DFT results

r2SCAN+rVV10 predicts that S on the N site (SN) (3-fold site) in h-ditungsten trinitride (1 of 24 replaced) has a unit-cell parameter a of 2.892 Å, a unit-cell parameter c of 15.81 Å, an average nearest-neighbor distance at the 3-coordinate dopant site of 2.395 Å and a relative change in volume per atom of 3.022 %. r2SCAN+D3(BJ)+SOC predicts that orthorhombic AsRhZr(010) surface (Pnma, #62) (7.8 Å thick layer) (remark: doubtful: it includes the strain energy of another functional's geometry) has a surface energy of 2.42 J/m². DFT (r2SCAN) gives a neutral Ni vacancy (VNi) in orthorhombic FeGe₄La₂Ni (Amm2, #38) (32-atom supercell) a density of states N(E) averaged over approximately E_F ± 0.4 eV of 0.507 states/eV per atom, a spin polarisation near the Fermi level of -20.10 %, a total magnetic moment per cell of 9.81 Bohr magnetons and a highest spin magnetic moment among all atomic sites of 2.452 Bohr magnetons. AM05 gives a (100)-oriented slab of AlAu₆Pd₂ (slab thickness of about 14 Å, surface indexed in the ordered cell) a density of states N(E) averaged over approximately E_F ± 0.2 eV of 0.327 states/eV per atom. DFT (LDA) predicts that Al on the Si site (AlSi) in tetragonal Mg₂N₄SiSn (I-42m, #121) (1 of 5 replaced) (remark: doubtful: it includes the strain energy of another functional's geometry) has a substitution energy E_sub of 1.85 eV. rVV10 gives a sheet of WSeTe (C2/m) (2 layers) an energy of cleavage of 0.44 J/m². DFT (r2SCAN) gives rhombohedral BiCuSr (R3m, #160) a density of states N(E) averaged over approximately E_F ± 0.4 eV of 0.169 states/eV per atom. r2SCAN+D3(BJ)-ATM predicts that Ba on the Rb site (BaRb) in tetragonal Br₂CsF₂Rb (I4mm, #107) (1 of 5 replaced) has a substitution energy E_sub of -3.07 eV. DFT (r2SCAN) predicts that Mg on the Zn site (MgZn) (next to 2 Pd and 10 Zn) in tetragonal PdZn₈ (I4/mmm, #139) (1 of 24 replaced) has a unit-cell parameter a of 8.195 Å, a unit-cell parameter c of 3.774 Å, an average nearest-neighbor distance at the 12-coordinate dopant site of 2.744 Å and a relative change in volume per atom of 1.362 %. vdW-DF gives As on the Si site (AsSi) in tetragonal LaMg₂Si₂ (I4/mmm, #139) (dopant: As, 6.25%) a density of states N(E) averaged over approximately E_F ± 0.4 eV of 0.415 states/eV per atom. DFT (r2SCAN) predicts that Mn substituting for Zr (next to 4 Hf and 8 Zr) in MgHfZr6 (P4/mmm) (1 in 24) (remark: doubtful) has a total magnetic moment per cell of 3.78 Bohr magnetons. DFT (PBEsol) gives neutral interstitial Sr (Srᵢ) in monoclinic Ag₈MgSr₃ (Cm, #8) (36-atom cell, chemical potentials of the pure elements) (remark: doubtful: a label or description may not fit the structure that was computed) an energy of formation of 1.35 eV. r2SCAN+D3(BJ) gives P on the Se site (PSe) (site 1 of 7) in monoclinic ReSe₇TeW₃ (Pm, #6) (dopant: P, 14.3%) (remark: doubtful: the average over energy may be far from the value at the Fermi level itself, and can even change the other way) a density of states N(E) averaged over approximately E_F ± 0.4 eV of 0.072 states/eV per atom. DFT (r2SCAN) predicts that orthorhombic I₂O₄Pb₃Te(010) surface (Amm2, #38) (11.4 Å thick layer) has a surface energy of 0.44 J/m². r2SCAN+rVV10 gives the (11-20) surface of SrSbAsO6 (P312) (5.1 Å film) an electron affinity (EA) of 3.29 eV. DFT (r2SCAN) gives Sc2C3N6 (R32) a volume of 13.7 A^3/atom.